Simulation summary

## zinc-blende GaAs in F-43m, +2% biaxial strain in the (110) plane
Tersoff (force field) results
lowest zone-center optical phonon frequency (negative if imaginary): 334.2 1/cm

## AgAuCl2 in R-3m
DFT-PBEsol results
lowest zone-center optical phonon frequency (negative if imaginary): -113.9 1/cm

## antiperovskite Ca3PbO, ε_[110] = +2%, uniaxial
DFT-PBEsol results
lowest zone-center optical phonon frequency (negative if imaginary): 95.37 1/cm

## hcp Cd, biaxially strained by -4.5% in the (10-10) plane
CHGNet 0.3.0 (machine-learned potential) results
lowest zone-center optical phonon frequency (negative if imaginary): 24.90 1/cm

## SrCaPBr in P4/mmm
PET-MAD-S 1.6 (machine-learned potential) results
lowest zone-center optical phonon frequency (negative if imaginary): 74.45 1/cm

## tetragonal BaTiO3 in No. 99, 4 GPa
PET-OMAD-S (machine-learned potential) results
lowest zone-center optical phonon frequency (negative if imaginary): -92.19 1/cm

## tetragonal MgIn in No. 123
DFT-PBE results
lowest zone-center optical phonon frequency (negative if imaginary): 123.8 1/cm

## NaTl2Bi in Fm-3m
DFT-PBE results
remark: doubtful: differences from other cells or methods may come from unequal k-meshes, smearings or other settings
lowest zone-center optical phonon frequency (negative if imaginary): 59.16 1/cm

## trigonal LiCaGaAs2 in No. 156, biaxially strained by -3.6% in the (0001) plane
PBE+D3 results
lowest zone-center optical phonon frequency (negative if imaginary): 85.06 1/cm

## orthorhombic In6P5As in No. 21
SevenNet-0 (machine-learned potential) results
lowest zone-center optical phonon frequency (negative if imaginary): 62.26 1/cm

## ZrSiO4 in P21/c
DFT-r2SCAN results
lowest zone-center optical phonon frequency (negative if imaginary): -97.46 1/cm
one-third of the trace of the high-frequency dielectric tensor: 4.329
n_∞ (orientational average): 2.081
lab value: ZrSiO4 (phase not stated): electronic permittivity = 3.8 (refractive index squared); ZrSiO4 (zircon): refractive index = 1.923 (at 589 nm, birefringent)

## orthorhombic Cs2Pb2Cl3Br3 in No. 47
DFT-PBEsol results
lowest zone-center optical phonon frequency (negative if imaginary): -30.88 1/cm

## tetragonal Pt2Cu3 in No. 139
EAM (force field) results
lowest zone-center optical phonon frequency (negative if imaginary): 82.28 1/cm

## rhombohedral Na2Ca6BiSbO12 in No. 148
SevenNet-l3i5 (machine-learned potential) results
lowest zone-center optical phonon frequency (negative if imaginary): 102.7 1/cm

## TiSiO4 in F-43m
DFT-PBEsol results
lowest zone-center optical phonon frequency (negative if imaginary): 17.06 1/cm
one-third of the trace of the high-frequency dielectric tensor: 2.597
n_∞ (orientational average): 1.612
optical birefringence (extraordinary minus ordinary): 0.000

## AlB2-type HfB2 in No. 191
DFT-PBEsol results
lowest zone-center optical phonon frequency (negative if imaginary): 451.4 1/cm

## orthorhombic Ga4BiAs2Sb in No. 25
DFT-r2SCAN results
lowest zone-center optical phonon frequency (negative if imaginary): 45.18 1/cm

## monoclinic Nb8CN7 in No. 12
PET-OMAD-S (machine-learned potential) results
lowest zone-center optical phonon frequency (negative if imaginary): 181.9 1/cm

## trigonal TaSi3C2Ge2 in No. 156
PET-MAD-S 1.6 (machine-learned potential) results
lowest zone-center optical phonon frequency (negative if imaginary): 38.03 1/cm

## AlNbO4 in Cmmm, +1% uniaxial strain along [001]
DFT-PBE results
lowest zone-center optical phonon frequency (negative if imaginary): -109.4 1/cm

## tetragonal ScNbPb4 in No. 97
PET-OMat-S (machine-learned potential) results
lowest zone-center optical phonon frequency (negative if imaginary): 50.93 1/cm

## rhombohedral B2NP in No. 160, biaxially strained by +3% in the (0001) plane
SevenNet-0 (machine-learned potential) results
lowest zone-center optical phonon frequency (negative if imaginary): 268.6 1/cm

## Mo4GaSe4S4 in Cm
PET-OMat-S (machine-learned potential) results
lowest zone-center optical phonon frequency (negative if imaginary): 86.83 1/cm

## PbSb2O6-type SrSb2O6 in No. 162, biaxially strained by -3.6% in the (0001) plane
DFT-PBE results
lowest zone-center optical phonon frequency (negative if imaginary): 121.2 1/cm
one-third of the trace of the high-frequency dielectric tensor: 3.350
n_∞ (orientational average): 1.830
optical birefringence (extraordinary minus ordinary): -0.142